According to PBE+U, the (10-11) surface of corundum-type Ti2O3 (R-3c) (8.3 Å film) has a work function Φ of 3.49 eV. Measurements on Ti2O3 (R-3c) find a work function of 3.9 eV (single crystal, (10-12) face, UHV cleaved).
At the BLYP level, the (112̄0) CoAl₂ surface (P3̄m1) (6.9 Å thick film) shows a work function Φ of 3.53 eV.
According to rev-vdW-DF2, an isolated sheet of PtTe (R3̄m) (2-layer slab) has a work function Φ of 4.82 eV.
According to DFT-PBEsol, the (100) MnVO₄ surface (Cmmm) (6.3 Å thick film) has a work function Φ of 6.15 eV.
According to DFT-PBE, the (010) platinum digermanide surface (Pnnm) (12.4 Å thick film) has a work function Φ of 4.66 eV.
According to DFT (LDA), the (110) surface of TiMoN (Imma) (4.5 Å film) has a work function Φ of 3.44 eV.
At the DFT-PBE level, the (001) surface of rock-salt LaSb (Fm-3m) (13.1 Å film) shows a work function Φ of 3.76 eV.
At the AM05 level, the (110) surface of tetragonal WSi2 (I4/mmm) (6.8 Å film) shows a work function Φ of 4.30 eV. Experiment gives WSi2 (I4/mmm) a work function of 4.7 eV (approximate mid-value of reported values).
At the RPBE level, the (100) ordered PtGe₀.₅Si₀.₅ surface (Pmma) (9.9 Å thick film) shows a work function Φ of 4.56 eV.
At the DFT-PBEsol level, the (112̄0) Bi₃Se₂S surface (P3̄m1) (4.5 Å thick film) shows a work function Φ of 3.65 eV.
According to DFT-PBE, the (001) surface of Cu2As (P4/nmm) (17.8 Å film) has a work function Φ of 4.75 eV.
According to DFT-PBE, the (010) Fe₅Ni surface (Cmmm) (3.9 Å thick film) has a work function Φ of 4.64 eV.
According to DFT-PBEsol, the (112̄0) NbZrN₂ surface (P6̄m2) (4.6 Å thick film) has a work function Φ of 3.71 eV.
According to DFT-r2SCAN, the (100) TaW surface (Cmmm) (8.0 Å thick film) has a work function Φ of 3.97 eV.
At the DFT-PBE level, the (0001) surface of Mg3Sn (P63/mmc) (13.0 Å film) shows a work function Φ of 3.28 eV.
According to DFT-PBEsol, the (0001) germanium surface (P6₃/mmc) (17.4 Å thick film) has a work function Φ of 4.25 eV. In the lab, Ge (diamond, Fd-3m) shows a work function of 5 eV.